Computed values

r2SCAN gives AuCuV2 (space group P4mm) a bulk modulus of 144 GPa.